Simulation summary

Y4B (P-31m) by r2SCAN -> volume 27.6 Å³ per atom
IrFe₄ (I4/m, #87) by r2SCAN -> density 11.09 g/cm³, energy above competing phases 5 meV/atom, cohesive energy 5.29 eV/atom, states at Fermi level 0.43 per eV per atom
MoPO4 (P-1) by r2SCAN+U -> largest atomic moment 1.68 μB, magnetisation 0.00 T, lead of parallel spins over the best other order -86.7 meV per magnetic atom
Zn3WO6 (C2) by r2SCAN -> calculated band gap 2.90 eV
BaB₂C₄(100) (Ama2, #40) by r2SCAN -> surface energy 0.96 J/m²
TcTa₂O₇ (I-4m2, #119), u: 3.0, double counting: following, bands: r2scan, kelvin: 600 by r2SCAN+DMFT at 600 K with U = 3 eV, paramagnetic -> paramagnet's largest lasting local moment along one axis by DMFT 2.55 μB, largest instantaneous local moment along one axis by DMFT 2.80 μB
CsCe(CN2)2 (C2/c) by r2SCAN (remark: the magnetic order is undecided) -> magnetic moment 0.00 μB per atom
Sc₃Ge₂ (P2₁/c, #14) by r2SCAN -> density 4.64 g/cm³, energy above competing phases 31 meV/atom, cohesive energy 4.86 eV/atom, states at Fermi level 0.57 per eV per atom
V10Si6B (P-31m) by r2SCAN -> calculated band gap 0.00 eV
Zn3Fe2Ga4Te12 (I-42m) by r2SCAN+rVV10 -> calculated band gap 0.61 eV
ZnTeO₃ (zinc tellurite) (R-3, #148) by r2SCAN+rVV10 -> density 5.47 g/cm³, cohesive energy 3.87 eV/atom; vs observed: ZnTeO3 (Pbca): density = 5.31 g/cm³ (experimental, not X-ray density)
OsTiSrKO₆ (F-43m, #216) by r2SCAN+U -> volume 11.9 Å³ per atom
Sc2HfSi (P-4) by r2SCAN -> largest atomic moment 0.22 μB, magnetisation 0.00 T, size of the spin polarisation at Fermi level 0.00 %, lead of parallel spins over the best other order -8 meV per magnetic atom
ZnGeO₂ (Pca2₁, #29) by r2SCAN -> volume 14.3 Å³ per atom
TiCuS₂ (Pmn2₁, #31) by r2SCAN+rVV10 -> formation energy -1.11 eV per atom
W₆Ge (P4/mmm, #123) by r2SCAN -> magnetic moment 0.00 μB per atom